With DFT-LDA, we obtain for a (120) slab of TiNb₃Re₂B₄ (Amm2, no. 38) a surface formation energy of 3.86 J/m2.
Calculations on a (001) slab of CaLaCu₄ (C2/m, no. 12) with r²SCAN yield a surface formation energy of 0.84 J/m2.
With r²SCAN, we obtain for the (312) surface of Ti4Tc4Si7 (I4/mmm) a surface formation energy of 1.99 J/m2.
With r²SCAN, we obtain for a (0001) slab of Pt₃Te₈ (P3̄m1, no. 164) a surface formation energy of 0.29 J/m2.
With r²SCAN, we obtain for a (013) slab of Zr₄W₃Re₅ (Amm2, no. 38) a surface formation energy of 3.04 J/m2.
With r²SCAN, we obtain for the (100) surface of W13Re12Ga4 (I-43m) a surface formation energy of 2.47 J/m2.
With r²SCAN, we obtain for a (100) slab of NaSr₁₅Ir₈Ta₈O₄₈ (I4̄, no. 82) a surface formation energy of 1.59 J/m2.
Calculations on a (0001) slab of CsNi₃Ge₃Si (R3̄m, no. 166) (no spin) with r2SCAN+rVV10 yield a surface formation energy of 0.13 J/m2.